β-CCuNS (space group P6₃mc) was studied in WC, where its mean electron effective mass equals 0.78 m_e.
AgI₃Pb (space group Cmcm) was studied in LAK, where its mean electron effective mass equals 0.47 m_e.
Within r2SCAN meta-GGA, N₃Sr₃V (space group Cmcm) is found to have a mean electron effective mass of 0.97 m_e.
Within MVS, In2SSeTe (space group Pm) is found to have a mean electron effective mass of 0.24 m_e.
CTe2 (space group Pbcn) was studied in r2SCAN+D3(BJ) (remark: doubtful), where its mean electron effective mass equals 0.70 m_e.
Within GGA-PBEsol, MoO₁₂Y₆ (space group R3̄) (remark: doubtful) is found to have a mean electron effective mass of 3.36 m_e.
O₅Sc₂Sr₂ (space group P4/mmm) (-3% uniaxial strain along [100], other dimensions held) was studied in GGA-PBEsol, where its mean electron effective mass equals 0.73 m_e.
Within SCAN, Al₄InP₄Sb (space group R3m) is found to have a mean electron effective mass of 0.35 m_e.
Within GGA-PBEsol, HfSi3O8 (space group C2/m) is found to have a mean electron effective mass of 0.86 m_e.
C6H4BrNO2 (space group P-1) (at 1.5 GPa) was studied in HSE06+D3 (remark: doubtful), where its mean electron effective mass equals 1.22 m_e.
Within GGA-PBEsol, Sr2MnWO6 (space group P21/c) (+2.4% biaxial strain in the (100) plane, other dimensions held) (remark: not the ground state) is found to have a mean electron effective mass of 0.76 m_e.
Within rev-vdW-DF2, As₄O₇S (space group P1̄) (at 4.5 GPa) is found to have a mean electron effective mass of 1.51 m_e.
LiSbO3 (space group R-3c) was studied in HSE06 hybrid DFT, where its mean electron effective mass equals 0.47 m_e.
Within PBEsol+D3, C₇H₅Br₂NO₂ (space group P1̄) (at 2 GPa) (remark: doubtful) is found to have a mean electron effective mass of 5.49 m_e.
Within GGA-PBEsol, BaIn₄O₈Sr (space group Pm) (at 8 GPa) is found to have a mean electron effective mass of 0.32 m_e.
Sb₂Se₂Te (space group R3̄m) (+2% uniaxial strain along [0001]) was studied in rVV10 (remark: doubtful: the gap is so narrow that the bands may be inverted), where its mean electron effective mass equals 0.10 m_e.
tungsten trisulfide (WS₃) (space group Pbcn) (at 1 GPa) was studied in r2SCAN+D3(BJ), where its mean electron effective mass equals 0.37 m_e.
CuLa₃S₇Zr (space group P6₃) (-1.2% biaxial strain in the (10-10) plane) was studied in GGA-PBEsol (remark: doubtful), where its mean electron effective mass equals 0.83 m_e.
Ge₂SeTe (space group Pmn2₁) (+1.2% biaxial strain in the (010) plane) was studied in rev-vdW-DF2 (remark: doubtful), where its mean electron effective mass equals 0.27 m_e.
Within GGA-PBEsol, zinc tin phosphide (ZnSnP₂) (space group Aem2) is found to have a mean electron effective mass of 0.06 m_e.
Within rVV10, C₄H₉PO₄S (space group Pc) (remark: doubtful: the cell isn't fully relaxed) is found to have a mean electron effective mass of 3.28 m_e.
Within HSE06 hybrid DFT, AlAs₂In₂P (space group P3m1) (at 6 GPa) (remark: doubtful) is found to have a mean electron effective mass of 0.11 m_e.
BaO₆SrTiZr (space group F4̄3m) (+4.5% uniaxial strain along [001]) was studied in r2SCAN meta-GGA, where its mean electron effective mass equals 0.68 m_e.
Within rev-vdW-DF2, Cd₃Hg₅O₈ (space group P1) (at 2 GPa) is found to have a mean electron effective mass of 1.83 m_e.